Relaxed structures from a DFT study of Zr at the (11-22)[1-100] symmetric tilt grain boundary in hcp Ru

They can include metastable forms and reference structures, such as a clean host or a free molecule. Learned potentials proposed many of the starting structures, and made any amorphous part.

A periodic cell (Ru175Zr), relaxed in r2SCAN with the first 24 atoms held:
176
Lattice="9.3673 5.0477 0 0 10.0955 0 0 0 25.3809" pbc="T T T"
Ru 0.763 2.331 0
Ru 1.579 4.855 0
Ru 6.263 4.855 0
Ru 0.763 7.378 0
Ru 5.446 7.378 0
Ru 1.579 9.902 0
Ru 6.263 9.902 0
Ru 5.446 12.426 0
Ru 3.11 3.063 1.249
Ru 3.916 5.587 1.249
Ru 8.599 5.587 1.249
Ru 3.11 8.111 1.249
Ru 7.793 8.111 1.249
Ru 3.916 10.635 1.249
Ru 8.599 10.635 1.249
Ru 7.793 13.159 1.249
Ru 3.11 3.063 24.132
Ru 3.916 5.587 24.132
Ru 8.599 5.587 24.132
Ru 3.11 8.111 24.132
Ru 7.793 8.111 24.132
Ru 3.916 10.635 24.132
Ru 8.599 10.635 24.132
Ru 7.793 13.159 24.132
Ru 1.579 1.248 2.32
Ru 0.762 3.771 2.322
Ru 5.446 3.771 2.324
Ru 1.579 6.296 2.318
Ru 6.264 6.296 2.319
Ru 0.762 8.818 2.322
Ru 5.446 8.819 2.322
Ru 6.263 11.344 2.319
Ru 3.118 4.496 3.502
Ru 7.803 4.496 3.502
Ru 3.908 7.016 3.499
Ru 8.591 7.019 3.5
Ru 3.119 9.544 3.502
Ru 7.802 9.543 3.502
Ru 3.907 12.067 3.5
Ru 8.591 12.066 3.501
Ru 1.562 2.692 4.617
Ru 0.783 5.216 4.619
Ru 5.466 5.217 4.619
Ru 1.562 7.741 4.619
Ru 6.244 7.74 4.618
Ru 0.78 10.265 4.618
Ru 5.466 10.264 4.621
Ru 6.246 12.787 4.618
Ru 3.906 3.426 5.775
Ru 3.123 5.955 5.774
Ru 7.805 5.954 5.776
Ru 3.908 8.478 5.775
Ru 8.59 8.477 5.776
Ru 3.122 11 5.774
Ru 7.806 11.001 5.777
Ru 8.589 13.523 5.776
Ru 0.781 1.617 6.902
Ru 1.565 4.144 6.9
Ru 6.245 4.139 6.904
Ru 0.779 6.667 6.898
Ru 5.465 6.663 6.905
Ru 1.562 9.187 6.892
Ru 6.248 9.185 6.897
Ru 5.464 11.714 6.899
Ru 3.125 2.357 8.049
Ru 3.91 4.878 8.048
Ru 8.585 4.875 8.052
Ru 3.122 7.395 8.056
Ru 7.809 7.405 8.054
Ru 3.901 9.915 8.056
Ru 8.592 9.922 8.055
Ru 7.81 12.449 8.058
Ru 0.779 3.078 9.182
Ru 5.463 3.074 9.198
Ru 1.56 5.605 9.18
Ru 6.255 5.607 9.168
Ru 0.786 8.12 9.173
Ru 5.461 8.124 9.182
Ru 1.569 10.643 9.177
Ru 6.25 10.646 9.173
Ru 3.098 3.806 10.334
Ru 8.601 6.324 10.349
Ru 3.92 11.332 10.302
Ru 7.795 13.899 10.347
Ru 3.925 6.301 10.368
Ru 3.111 8.828 10.359
Ru 7.796 8.851 10.359
Ru 8.626 11.366 10.36
Ru 1.512 1.958 11.431
Ru 0.794 4.503 11.445
Ru 5.5 4.543 11.418
Ru 1.571 7.039 11.435
Ru 6.268 7.056 11.438
Ru 0.75 9.546 11.433
Ru 5.45 9.564 11.444
Ru 6.318 12.068 11.414
Zr 3.954 2.631 12.692
Ru 7.801 5.243 12.691
Ru 3.113 5.306 12.691
Ru 3.941 7.762 12.693
Ru 8.606 7.768 12.693
Ru 3.045 10.192 12.692
Ru 7.803 10.28 12.692
Ru 8.606 12.801 12.692
Ru 0.793 4.504 13.937
Ru 1.573 7.04 13.946
Ru 6.27 7.059 13.944
Ru 0.75 9.547 13.948
Ru 5.45 9.565 13.937
Ru 1.515 1.96 13.95
Ru 5.5 4.542 13.963
Ru 6.32 12.07 13.969
Ru 3.097 3.805 15.05
Ru 3.925 6.301 15.014
Ru 8.602 6.323 15.033
Ru 3.11 8.827 15.025
Ru 7.796 8.851 15.026
Ru 8.626 11.365 15.023
Ru 7.795 13.899 15.037
Ru 3.921 11.33 15.081
Ru 0.778 3.079 16.201
Ru 5.462 3.075 16.184
Ru 1.561 5.606 16.202
Ru 6.254 5.608 16.212
Ru 0.785 8.12 16.209
Ru 5.46 8.124 16.2
Ru 1.569 10.645 16.205
Ru 6.25 10.646 16.209
Ru 3.125 2.358 17.332
Ru 3.911 4.879 17.333
Ru 8.587 4.876 17.329
Ru 3.122 7.395 17.326
Ru 7.809 7.405 17.327
Ru 3.901 9.915 17.325
Ru 8.592 9.923 17.327
Ru 7.81 12.45 17.323
Ru 0.781 1.618 18.481
Ru 1.566 4.145 18.482
Ru 6.245 4.14 18.477
Ru 0.779 6.667 18.484
Ru 5.465 6.663 18.478
Ru 1.562 9.189 18.489
Ru 6.249 9.187 18.485
Ru 5.464 11.714 18.484
Ru 3.907 3.427 19.605
Ru 3.124 5.955 19.607
Ru 7.806 5.953 19.605
Ru 3.908 8.479 19.605
Ru 8.591 8.477 19.605
Ru 3.123 11 19.608
Ru 7.806 11 19.604
Ru 8.59 13.523 19.604
Ru 1.562 2.691 20.765
Ru 0.783 5.216 20.763
Ru 5.465 5.216 20.763
Ru 1.562 7.742 20.764
Ru 6.246 7.74 20.765
Ru 0.78 10.264 20.764
Ru 5.466 10.263 20.761
Ru 6.247 12.787 20.764
Ru 3.119 4.496 21.879
Ru 7.803 4.497 21.879
Ru 3.909 7.017 21.882
Ru 8.592 7.02 21.88
Ru 3.12 9.544 21.879
Ru 7.803 9.545 21.879
Ru 3.908 12.067 21.88
Ru 8.592 12.067 21.88
Ru 1.58 1.25 23.06
Ru 0.762 3.772 23.059
Ru 5.446 3.771 23.058
Ru 1.581 6.297 23.062
Ru 6.264 6.298 23.06
Ru 0.762 8.82 23.059
Ru 5.446 8.82 23.06
Ru 6.263 11.346 23.06

A periodic cell (Ru175Zr), relaxed in r2SCAN with the first 24 atoms held:
176
Lattice="9.3673 5.0477 0 0 10.0955 0 0 0 25.3809" pbc="T T T"
Ru 0.763 2.331 0
Ru 1.579 4.855 0
Ru 6.263 4.855 0
Ru 0.763 7.378 0
Ru 5.446 7.378 0
Ru 1.579 9.902 0
Ru 6.263 9.902 0
Ru 5.446 12.426 0
Ru 3.11 3.063 1.249
Ru 3.916 5.587 1.249
Ru 8.599 5.587 1.249
Ru 3.11 8.111 1.249
Ru 7.793 8.111 1.249
Ru 3.916 10.635 1.249
Ru 8.599 10.635 1.249
Ru 7.793 13.159 1.249
Ru 3.11 3.063 24.132
Ru 3.916 5.587 24.132
Ru 8.599 5.587 24.132
Ru 3.11 8.111 24.132
Ru 7.793 8.111 24.132
Ru 3.916 10.635 24.132
Ru 8.599 10.635 24.132
Ru 7.793 13.159 24.132
Ru 1.578 1.25 2.32
Ru 0.76 3.772 2.321
Ru 5.445 3.772 2.322
Ru 1.579 6.295 2.315
Ru 6.262 6.297 2.319
Ru 0.762 8.82 2.322
Ru 5.444 8.82 2.321
Ru 6.262 11.344 2.319
Ru 3.116 4.497 3.503
Ru 7.797 4.497 3.5
Ru 3.903 7.021 3.502
Ru 8.588 7.019 3.5
Ru 3.116 9.545 3.503
Ru 7.8 9.544 3.502
Ru 3.905 12.067 3.501
Ru 8.588 12.069 3.501
Ru 1.559 2.689 4.615
Ru 0.78 5.219 4.612
Ru 5.461 5.217 4.617
Ru 1.56 7.743 4.617
Ru 6.241 7.74 4.618
Ru 0.779 10.264 4.614
Ru 5.462 10.265 4.618
Ru 6.242 12.787 4.619
Ru 3.899 3.429 5.782
Ru 3.117 5.952 5.783
Ru 7.802 5.954 5.779
Ru 3.903 8.476 5.773
Ru 8.586 8.481 5.776
Ru 3.117 11.004 5.778
Ru 7.797 11.005 5.776
Ru 8.584 13.525 5.769
Ru 0.775 1.623 6.89
Ru 1.562 4.145 6.888
Ru 6.239 4.137 6.895
Ru 0.774 6.661 6.896
Ru 5.461 6.668 6.895
Ru 1.553 9.18 6.899
Ru 6.241 9.19 6.895
Ru 5.458 11.712 6.902
Ru 3.903 4.884 8.045
Ru 7.795 7.408 8.049
Ru 3.112 2.354 8.078
Ru 8.581 4.88 8.06
Ru 3.124 7.406 8.062
Ru 3.898 9.929 8.067
Ru 8.571 9.934 8.056
Ru 7.804 12.447 8.058
Ru 1.568 10.617 9.133
Ru 0.76 3.091 9.155
Ru 5.451 3.076 9.178
Ru 1.567 5.585 9.179
Ru 6.243 5.596 9.173
Ru 0.775 8.107 9.165
Ru 5.46 8.125 9.178
Ru 6.248 10.645 9.188
Ru 3.14 3.843 10.338
Ru 8.525 6.298 10.322
Ru 3.948 11.358 10.342
Ru 8.593 11.382 10.345
Ru 3.922 6.338 10.368
Ru 7.801 8.839 10.37
Ru 3.098 8.851 10.373
Ru 7.775 13.884 10.361
Ru 5.456 4.512 11.449
Ru 0.722 4.583 11.421
Ru 1.595 7.032 11.439
Ru 6.255 7.033 11.445
Ru 0.748 9.481 11.418
Ru 5.45 9.547 11.447
Ru 6.249 12.076 11.444
Zr 1.52 1.97 11.524
Ru 3.978 2.716 12.738
Ru 3.103 5.219 12.685
Ru 7.803 5.245 12.683
Ru 3.934 7.737 12.702
Ru 8.556 7.781 12.728
Ru 3.163 10.246 12.741
Ru 7.782 10.294 12.688
Ru 8.593 12.8 12.714
Ru 0.784 4.492 13.931
Ru 5.478 4.515 13.947
Ru 1.583 7.026 13.945
Ru 0.796 9.558 13.914
Ru 6.269 7.028 13.956
Ru 5.464 9.546 13.952
Ru 6.285 12.079 13.956
Ru 1.607 1.999 14.058
Ru 3.139 3.815 15.037
Ru 3.932 6.325 15.024
Ru 8.618 6.313 15.019
Ru 3.116 8.839 15.033
Ru 7.8 8.85 15.045
Ru 3.939 11.37 15.027
Ru 8.622 11.366 15.018
Ru 7.807 13.893 15.028
Ru 0.773 3.085 16.236
Ru 5.476 3.077 16.207
Ru 1.575 5.596 16.205
Ru 6.26 5.597 16.21
Ru 0.785 8.119 16.198
Ru 5.47 8.118 16.207
Ru 1.57 10.635 16.223
Ru 6.26 10.641 16.211
Ru 3.132 2.354 17.326
Ru 3.915 4.875 17.326
Ru 8.599 4.877 17.325
Ru 3.132 7.399 17.324
Ru 7.814 7.402 17.324
Ru 3.916 9.923 17.33
Ru 8.598 9.922 17.326
Ru 7.817 12.451 17.32
Ru 0.786 1.617 18.489
Ru 1.572 4.143 18.492
Ru 6.252 4.139 18.486
Ru 0.788 6.664 18.482
Ru 5.469 6.663 18.485
Ru 1.568 9.188 18.485
Ru 6.253 9.189 18.486
Ru 5.471 11.711 18.483
Ru 3.914 3.429 19.605
Ru 3.128 5.956 19.606
Ru 7.811 5.952 19.605
Ru 3.912 8.476 19.604
Ru 8.595 8.477 19.606
Ru 3.128 11.001 19.605
Ru 7.812 11.001 19.604
Ru 8.596 13.522 19.603
Ru 1.567 2.691 20.767
Ru 0.785 5.215 20.765
Ru 5.469 5.216 20.765
Ru 1.566 7.738 20.768
Ru 6.25 7.738 20.766
Ru 0.786 10.261 20.764
Ru 5.469 10.264 20.764
Ru 6.251 12.787 20.765
Ru 3.123 4.496 21.88
Ru 7.806 4.496 21.879
Ru 3.911 7.019 21.882
Ru 8.595 7.018 21.88
Ru 3.122 9.543 21.88
Ru 7.805 9.544 21.88
Ru 3.911 12.066 21.88
Ru 8.595 12.068 21.881
Ru 1.581 1.25 23.061
Ru 0.764 3.772 23.06
Ru 5.447 3.772 23.06
Ru 1.582 6.297 23.061
Ru 6.266 6.298 23.06
Ru 0.763 8.82 23.061
Ru 5.448 8.82 23.059
Ru 6.265 11.345 23.061

A periodic cell (Ru175Zr), relaxed in r2SCAN with the first 24 atoms held:
176
Lattice="9.3673 5.0477 0 0 10.0955 0 0 0 25.3809" pbc="T T T"
Ru 0.763 2.331 0
Ru 1.579 4.855 0
Ru 6.263 4.855 0
Ru 0.763 7.378 0
Ru 5.446 7.378 0
Ru 1.579 9.902 0
Ru 6.263 9.902 0
Ru 5.446 12.426 0
Ru 3.11 3.063 1.249
Ru 3.916 5.587 1.249
Ru 8.599 5.587 1.249
Ru 3.11 8.111 1.249
Ru 7.793 8.111 1.249
Ru 3.916 10.635 1.249
Ru 8.599 10.635 1.249
Ru 7.793 13.159 1.249
Ru 3.11 3.063 24.132
Ru 3.916 5.587 24.132
Ru 8.599 5.587 24.132
Ru 3.11 8.111 24.132
Ru 7.793 8.111 24.132
Ru 3.916 10.635 24.132
Ru 8.599 10.635 24.132
Ru 7.793 13.159 24.132
Ru 1.579 1.25 2.32
Ru 0.762 3.771 2.322
Ru 5.447 3.772 2.321
Ru 1.579 6.3 2.319
Ru 6.263 6.298 2.322
Ru 0.761 8.821 2.322
Ru 5.445 8.819 2.324
Ru 6.264 11.343 2.319
Ru 3.12 4.498 3.498
Ru 7.803 4.495 3.501
Ru 3.908 7.021 3.501
Ru 8.591 7.019 3.5
Ru 3.118 9.542 3.498
Ru 7.802 9.543 3.502
Ru 3.908 12.063 3.499
Ru 8.591 12.064 3.501
Ru 1.563 2.694 4.618
Ru 0.779 5.22 4.616
Ru 5.466 5.214 4.624
Ru 1.562 7.738 4.614
Ru 6.247 7.736 4.615
Ru 0.785 10.263 4.621
Ru 5.466 10.265 4.619
Ru 6.246 12.786 4.622
Ru 3.916 3.434 5.761
Ru 3.121 5.946 5.777
Ru 7.807 5.957 5.772
Ru 3.903 8.465 5.778
Ru 8.591 8.476 5.773
Ru 3.125 11.005 5.769
Ru 7.808 11 5.78
Ru 8.591 13.521 5.774
Ru 0.778 1.623 6.9
Ru 6.255 4.146 6.883
Ru 1.55 4.155 6.896
Ru 0.788 6.662 6.903
Ru 5.469 6.662 6.903
Ru 1.566 9.187 6.903
Ru 6.247 9.188 6.904
Ru 5.462 11.712 6.919
Ru 3.11 2.374 8.015
Ru 3.916 9.897 8.02
Ru 3.906 4.858 8.073
Ru 8.587 4.875 8.053
Ru 3.131 7.392 8.064
Ru 7.815 7.402 8.06
Ru 8.601 9.919 8.065
Ru 7.81 12.448 8.057
Ru 0.803 3.064 9.191
Ru 5.504 3.108 9.154
Ru 1.565 5.603 9.171
Ru 6.252 5.61 9.183
Ru 0.778 8.117 9.188
Ru 5.46 8.122 9.189
Ru 1.53 10.633 9.167
Ru 6.287 10.62 9.17
Ru 3.077 3.853 10.372
Ru 3.944 6.309 10.369
Ru 8.612 6.317 10.359
Ru 3.108 8.769 10.374
Ru 7.8 8.833 10.366
Zr 3.919 11.371 10.403
Ru 8.606 11.367 10.367
Ru 7.802 13.895 10.361
Ru 0.762 4.511 11.443
Ru 5.45 4.487 11.445
Ru 6.267 7.003 11.445
Ru 0.787 9.553 11.443
Ru 1.501 1.974 11.476
Ru 1.57 7.023 11.461
Ru 5.524 9.486 11.479
Ru 6.338 12.11 11.476
Ru 3.112 5.244 12.7
Ru 7.797 5.232 12.707
Ru 3.929 7.765 12.691
Ru 8.602 7.761 12.71
Ru 7.796 10.287 12.716
Ru 8.62 12.806 12.696
Ru 3.919 2.738 12.783
Ru 3.085 10.251 12.758
Ru 0.769 4.51 13.947
Ru 6.263 7.034 13.945
Ru 1.588 1.989 13.961
Ru 5.465 4.517 13.951
Ru 1.57 7.027 13.95
Ru 0.756 9.555 13.957
Ru 5.439 9.557 13.96
Ru 6.244 12.08 13.959
Ru 3.106 3.806 15.039
Ru 3.927 6.32 15.037
Ru 8.6 6.318 15.031
Ru 3.106 8.834 15.036
Ru 7.792 8.841 15.026
Ru 3.917 11.369 15.04
Ru 8.608 11.366 15.033
Ru 7.788 13.891 15.027
Ru 0.773 3.075 16.206
Ru 5.462 3.079 16.212
Ru 1.565 5.597 16.206
Ru 6.253 5.601 16.208
Ru 0.774 8.121 16.209
Ru 5.462 8.12 16.207
Ru 1.565 10.644 16.213
Ru 6.251 10.644 16.211
Ru 3.121 2.354 17.328
Ru 3.903 4.88 17.328
Ru 8.588 4.878 17.326
Ru 3.122 7.402 17.323
Ru 7.806 7.404 17.326
Ru 3.905 9.925 17.333
Ru 8.587 9.929 17.326
Ru 7.806 12.451 17.326
Ru 0.779 1.618 18.485
Ru 1.562 4.142 18.485
Ru 6.247 4.141 18.485
Ru 0.78 6.665 18.485
Ru 5.463 6.667 18.485
Ru 1.562 9.188 18.485
Ru 6.246 9.19 18.486
Ru 5.462 11.714 18.485
Ru 3.905 3.43 19.607
Ru 3.122 5.953 19.606
Ru 7.806 5.954 19.605
Ru 3.905 8.476 19.604
Ru 8.59 8.477 19.606
Ru 3.122 11.001 19.606
Ru 7.805 11.001 19.605
Ru 8.589 13.525 19.605
Ru 1.562 2.692 20.765
Ru 0.781 5.216 20.765
Ru 5.465 5.216 20.765
Ru 1.561 7.739 20.766
Ru 6.246 7.74 20.766
Ru 0.781 10.264 20.764
Ru 5.464 10.264 20.765
Ru 6.245 12.787 20.766
Ru 3.119 4.497 21.88
Ru 7.802 4.497 21.88
Ru 3.908 7.02 21.882
Ru 8.592 7.02 21.881
Ru 3.119 9.543 21.88
Ru 7.803 9.545 21.879
Ru 3.908 12.067 21.881
Ru 8.591 12.067 21.88
Ru 1.58 1.25 23.061
Ru 0.762 3.772 23.059
Ru 5.446 3.772 23.06
Ru 1.58 6.298 23.061
Ru 6.263 6.298 23.061
Ru 0.763 8.821 23.06
Ru 5.446 8.819 23.06
Ru 6.263 11.345 23.061

A periodic cell (Ru175Zr), relaxed in r2SCAN with the first 24 atoms held:
176
Lattice="9.3673 5.0477 0 0 10.0955 0 0 0 25.3809" pbc="T T T"
Ru 0.763 2.331 0
Ru 1.579 4.855 0
Ru 6.263 4.855 0
Ru 0.763 7.378 0
Ru 5.446 7.378 0
Ru 1.579 9.902 0
Ru 6.263 9.902 0
Ru 5.446 12.426 0
Ru 3.11 3.063 1.249
Ru 3.916 5.587 1.249
Ru 8.599 5.587 1.249
Ru 3.11 8.111 1.249
Ru 7.793 8.111 1.249
Ru 3.916 10.635 1.249
Ru 8.599 10.635 1.249
Ru 7.793 13.159 1.249
Ru 3.11 3.063 24.132
Ru 3.916 5.587 24.132
Ru 8.599 5.587 24.132
Ru 3.11 8.111 24.132
Ru 7.793 8.111 24.132
Ru 3.916 10.635 24.132
Ru 8.599 10.635 24.132
Ru 7.793 13.159 24.132
Ru 1.58 1.248 2.314
Ru 0.76 3.768 2.319
Ru 5.446 3.772 2.323
Ru 1.579 6.297 2.314
Ru 6.262 6.296 2.318
Ru 0.761 8.822 2.324
Ru 5.445 8.818 2.322
Ru 6.262 11.344 2.318
Ru 3.118 4.5 3.503
Ru 7.8 4.496 3.499
Ru 3.91 7.022 3.499
Ru 8.591 7.019 3.502
Ru 3.119 9.543 3.499
Ru 7.802 9.544 3.506
Ru 3.905 12.067 3.504
Ru 8.587 12.065 3.506
Ru 1.558 2.698 4.608
Ru 0.772 5.224 4.6
Ru 5.464 5.217 4.615
Ru 1.564 7.734 4.617
Ru 6.244 7.739 4.619
Ru 0.786 10.253 4.619
Ru 5.466 10.263 4.615
Ru 6.244 12.792 4.614
Ru 3.91 3.437 5.776
Ru 3.137 5.97 5.779
Ru 7.805 5.957 5.783
Ru 3.899 8.477 5.781
Ru 8.592 8.48 5.795
Ru 3.12 11.006 5.784
Ru 7.797 11.011 5.767
Ru 8.586 13.526 5.78
Ru 1.581 4.17 6.848
Ru 0.774 1.587 6.859
Ru 6.241 4.143 6.904
Ru 0.78 6.652 6.914
Ru 5.454 6.663 6.911
Ru 1.559 9.18 6.904
Ru 6.244 9.192 6.894
Ru 5.465 11.711 6.898
Ru 3.18 2.338 8.049
Ru 7.755 7.382 8.04
Ru 8.547 9.967 8.04
Ru 3.884 4.87 8.075
Ru 8.591 4.884 8.078
Ru 3.131 7.412 8.057
Ru 3.913 9.916 8.072
Ru 7.803 12.474 8.069
Zr 0.767 3.066 9.189
Ru 5.455 3.073 9.194
Ru 6.244 5.589 9.193
Ru 1.586 5.659 9.191
Ru 0.757 8.121 9.188
Ru 5.468 8.119 9.193
Ru 1.593 10.579 9.185
Ru 6.244 10.65 9.188
Ru 3.148 3.792 10.4
Ru 3.925 6.318 10.37
Ru 8.561 6.268 10.401
Ru 3.112 8.832 10.388
Ru 7.742 8.864 10.41
Ru 3.904 11.373 10.37
Ru 8.613 11.353 10.372
Ru 7.787 13.866 10.375
Ru 0.764 9.565 11.45
Ru 5.439 9.551 11.448
Ru 1.578 1.966 11.507
Ru 0.757 4.532 11.505
Ru 5.455 4.503 11.462
Ru 1.574 7.04 11.456
Ru 6.253 7.023 11.467
Ru 6.256 12.069 11.454
Ru 3.938 2.703 12.71
Ru 3.115 5.234 12.706
Ru 7.787 5.229 12.716
Ru 3.919 7.76 12.705
Ru 8.61 7.756 12.697
Ru 3.113 10.273 12.711
Ru 7.782 10.286 12.704
Ru 8.604 12.803 12.705
Ru 1.579 1.978 13.978
Ru 0.773 4.503 13.975
Ru 5.457 4.503 13.958
Ru 1.577 7.024 13.954
Ru 6.259 7.03 13.957
Ru 0.776 9.549 13.955
Ru 5.451 9.55 13.954
Ru 6.262 12.073 13.957
Ru 3.111 3.795 15.031
Ru 3.924 6.319 15.031
Ru 8.609 6.316 15.029
Ru 3.105 8.84 15.032
Ru 7.792 8.842 15.027
Ru 3.925 11.365 15.035
Ru 8.609 11.37 15.037
Ru 7.794 13.886 15.028
Ru 0.781 3.069 16.205
Ru 5.464 3.07 16.21
Ru 1.571 5.596 16.216
Ru 6.251 5.593 16.21
Ru 0.779 8.117 16.21
Ru 5.463 8.119 16.208
Ru 1.567 10.637 16.216
Ru 6.252 10.64 16.209
Ru 3.125 2.351 17.326
Ru 3.907 4.876 17.326
Ru 8.59 4.875 17.326
Ru 3.126 7.401 17.327
Ru 7.809 7.399 17.324
Ru 3.907 9.923 17.326
Ru 8.589 9.922 17.327
Ru 7.808 12.447 17.326
Ru 0.78 1.614 18.488
Ru 1.564 4.138 18.486
Ru 6.248 4.138 18.486
Ru 0.78 6.661 18.486
Ru 5.465 6.662 18.485
Ru 1.564 9.185 18.487
Ru 6.249 9.185 18.485
Ru 5.465 11.71 18.485
Ru 3.907 3.427 19.606
Ru 3.124 5.951 19.606
Ru 7.807 5.951 19.605
Ru 3.907 8.474 19.607
Ru 8.591 8.475 19.605
Ru 3.124 10.999 19.605
Ru 7.807 10.998 19.605
Ru 8.591 13.522 19.606
Ru 1.563 2.69 20.766
Ru 0.782 5.214 20.765
Ru 5.465 5.214 20.765
Ru 1.563 7.737 20.766
Ru 6.247 7.737 20.766
Ru 0.782 10.261 20.765
Ru 5.466 10.261 20.764
Ru 6.247 12.785 20.766
Ru 3.119 4.495 21.88
Ru 7.803 4.495 21.879
Ru 3.909 7.019 21.881
Ru 8.592 7.018 21.881
Ru 3.119 9.543 21.88
Ru 7.803 9.543 21.88
Ru 3.909 12.065 21.881
Ru 8.592 12.066 21.881
Ru 1.58 1.249 23.061
Ru 0.763 3.771 23.06
Ru 5.446 3.771 23.06
Ru 1.579 6.297 23.062
Ru 6.264 6.297 23.061
Ru 0.762 8.82 23.059
Ru 5.446 8.819 23.059
Ru 6.264 11.344 23.061

A slab (Ru175Zr, net moment 0.3 μB), relaxed in r2SCAN with the first 24 atoms held:
176
Lattice="9.3673 5.0477 0 0 10.0955 0 0 0 36.82" pbc="T T F"
Ru 3.11 3.058 16.586
Ru 3.917 5.582 16.586
Ru 8.601 5.582 16.586
Ru 3.11 8.106 16.586
Ru 7.793 8.106 16.586
Ru 3.917 10.629 16.586
Ru 8.601 10.63 16.586
Ru 7.793 13.153 16.586
Ru 0.765 2.327 17.836
Ru 1.579 4.851 17.836
Ru 6.262 4.851 17.836
Ru 0.765 7.375 17.836
Ru 5.448 7.375 17.836
Ru 1.579 9.899 17.836
Ru 6.262 9.899 17.836
Ru 5.448 12.423 17.836
Ru 3.112 3.066 19.086
Ru 3.915 5.59 19.086
Ru 8.599 5.59 19.086
Ru 3.112 8.114 19.086
Ru 7.795 8.114 19.086
Ru 3.915 10.637 19.086
Ru 8.599 10.637 19.086
Ru 7.795 13.161 19.086
Ru 1.54 1.993 6.497
Ru 0.804 4.512 6.497
Ru 5.487 4.512 6.497
Ru 1.54 7.04 6.497
Ru 6.223 7.04 6.497
Ru 0.804 9.56 6.497
Ru 5.487 9.56 6.497
Ru 6.223 12.088 6.497
Ru 3.141 3.807 7.473
Ru 3.887 6.331 7.472
Ru 8.57 6.331 7.472
Ru 3.141 8.855 7.473
Ru 7.825 8.855 7.473
Ru 3.887 11.379 7.472
Ru 8.57 11.379 7.472
Ru 7.825 13.903 7.473
Ru 0.764 3.06 8.645
Ru 5.447 3.06 8.645
Ru 1.58 5.585 8.644
Ru 6.264 5.585 8.644
Ru 0.764 8.108 8.645
Ru 5.447 8.108 8.645
Ru 1.58 10.633 8.644
Ru 6.264 10.633 8.644
Ru 3.132 2.359 9.763
Ru 3.895 4.882 9.761
Ru 8.579 4.882 9.761
Ru 3.132 7.407 9.763
Ru 7.815 7.406 9.763
Ru 3.895 9.93 9.761
Ru 8.579 9.93 9.761
Ru 7.815 12.454 9.763
Ru 0.779 1.607 10.931
Ru 1.565 4.131 10.931
Ru 6.248 4.131 10.931
Ru 0.779 6.655 10.931
Ru 5.463 6.655 10.931
Ru 1.565 9.179 10.931
Ru 6.248 9.178 10.931
Ru 5.463 11.703 10.931
Ru 3.905 3.428 12.053
Ru 3.122 5.951 12.052
Ru 7.805 5.951 12.052
Ru 3.905 8.475 12.053
Ru 8.589 8.475 12.053
Ru 3.122 10.999 12.052
Ru 7.805 10.999 12.052
Ru 8.589 13.523 12.053
Ru 1.561 2.684 13.21
Ru 0.783 5.208 13.21
Ru 5.466 5.208 13.21
Ru 1.561 7.732 13.21
Ru 6.245 7.731 13.21
Ru 0.783 10.256 13.21
Ru 5.466 10.256 13.21
Ru 6.245 12.779 13.21
Ru 3.119 4.49 14.332
Ru 7.803 4.49 14.332
Ru 3.91 7.013 14.333
Ru 8.593 7.013 14.333
Ru 3.119 9.537 14.332
Ru 7.803 9.537 14.332
Ru 3.91 12.06 14.333
Ru 8.593 12.06 14.333
Ru 1.58 1.245 15.513
Ru 0.765 3.768 15.511
Ru 5.448 3.768 15.511
Ru 1.58 6.293 15.513
Ru 6.263 6.293 15.513
Ru 0.764 8.815 15.511
Ru 5.448 8.816 15.511
Ru 6.263 11.34 15.513
Ru 1.58 1.254 20.161
Ru 0.762 3.776 20.162
Ru 5.446 3.776 20.164
Ru 1.581 6.302 20.162
Ru 6.264 6.302 20.161
Ru 0.763 8.824 20.165
Ru 5.446 8.825 20.163
Ru 6.264 11.35 20.162
Ru 3.121 4.498 21.345
Ru 7.805 4.498 21.343
Ru 3.909 7.02 21.34
Ru 8.591 7.021 21.341
Ru 3.122 9.546 21.345
Ru 7.803 9.545 21.343
Ru 3.908 12.069 21.342
Ru 8.592 12.067 21.342
Ru 1.563 2.694 22.46
Ru 0.785 5.217 22.462
Ru 5.466 5.217 22.463
Ru 1.563 7.742 22.461
Ru 6.244 7.742 22.462
Ru 0.781 10.266 22.462
Ru 5.467 10.266 22.464
Ru 6.248 12.788 22.46
Ru 3.906 3.424 23.622
Ru 3.122 5.951 23.615
Ru 7.804 5.95 23.617
Ru 3.907 8.48 23.62
Ru 8.593 8.474 23.617
Ru 3.121 11.005 23.619
Ru 7.806 10.998 23.617
Ru 8.59 13.521 23.618
Ru 5.466 11.727 24.749
Ru 0.787 1.632 24.758
Ru 1.563 4.156 24.757
Ru 6.24 4.151 24.759
Ru 0.782 6.68 24.752
Ru 5.465 6.672 24.761
Ru 1.561 9.205 24.75
Ru 6.245 9.201 24.752
Ru 3.127 2.348 25.902
Ru 3.908 4.873 25.885
Ru 8.591 4.866 25.883
Ru 3.121 7.391 25.891
Ru 7.809 7.396 25.884
Ru 3.906 9.911 25.891
Ru 8.591 9.914 25.886
Ru 7.804 12.435 25.889
Ru 6.251 5.625 27.039
Ru 0.792 8.132 27.041
Ru 0.787 3.09 27.06
Ru 5.461 3.086 27.07
Ru 1.555 5.613 27.062
Ru 5.472 8.136 27.056
Ru 1.556 10.667 27.058
Ru 6.234 10.66 27.05
Ru 3.122 3.781 28.192
Ru 3.918 6.289 28.171
Ru 8.6 6.322 28.164
Ru 3.106 8.822 28.152
Ru 7.788 8.842 28.17
Ru 3.925 11.345 28.174
Ru 8.626 11.352 28.168
Ru 7.798 13.899 28.165
Ru 5.492 4.559 29.304
Ru 1.53 7.078 29.326
Ru 6.219 7.084 29.348
Ru 0.771 9.581 29.324
Ru 6.27 12.097 29.31
Ru 1.491 2.004 29.351
Ru 0.821 4.543 29.355
Ru 5.477 9.598 29.376
Ru 3.115 5.288 30.338
Ru 7.823 5.252 30.318
Ru 3.896 7.762 30.312
Ru 8.56 7.781 30.322
Ru 3.084 10.237 30.327
Ru 7.84 10.297 30.33
Ru 8.564 12.827 30.328
Zr 4.05 2.606 30.631
